DFT results

According to r²SCAN, the Σ3 (110) twist grain boundary in bcc Fe (remark: r2SCAN probably overstates its magnetism) has a minimum Fe-Fe distance of 2.45 Å.